Calculated properties

RuGa3 (P42/mnm) (at T = 600 K) was studied in r2SCAN, where its κ_L equals 2.9 W m⁻¹ K⁻¹, its κ_L (isotopically pure) equals 2.9 W m⁻¹ K⁻¹, its lattice thermal conductivity at a crystallite size of 100 nm equals 2.2 W m⁻¹ K⁻¹, its thermal diffusivity due to phonons equals 1.2 mm²/s, its constant-volume heat capacity equals 2.32 MJ/(m³ K) and its heat-capacity-weighted anharmonic phonon linewidth as a percentage of frequency equals 2.6.
CoB (Pnma) was studied in r2SCAN, where its phonon free energy F_ph(50 K) equals 78 meV/atom, its phonon free energy F_ph(100 K) equals 77 meV/atom, its phonon free energy F_ph(200 K) equals 71 meV/atom, its phonon free energy F_ph(298 K) equals 59 meV/atom, its phonon free energy F_ph(600 K) equals -11 meV/atom and its phonon free energy F_ph(1000 K) equals -159 meV/atom.
Within HSE06 + SOC, holes in the valence band of Sr2InTaO6 (Fm-3m) is found to have a S at carrier concentration 1e+18 cm⁻³ and T = 900 K of 865 μV K⁻¹, a S at carrier concentration 1e+19 cm⁻³ and T = 900 K of 666 μV K⁻¹, a S at carrier concentration 1e+20 cm⁻³ and T = 900 K of 468 μV K⁻¹ and a S at carrier concentration 1e+21 cm⁻³ and T = 900 K of 271 μV K⁻¹.
Within r2SCAN, Cu3(AsO4)2 (P-1) is found to have a per-axis rms displacement of Cu atoms from equilibrium at 298 K of 0.095 Å, a per-axis rms displacement of As atoms from equilibrium at 298 K of 0.074 Å and a per-axis rms displacement of O atoms from equilibrium at 298 K of 0.097 Å.